compound; space group; case; functional; result
Mg4Sn3; Immm; (001) face, 11.3 Å film; r2SCAN; work function 3.45 eV
Pt2AuCu; P63/mmc; -; r2SCAN; mean atomic volume 15.0 Å^3/atom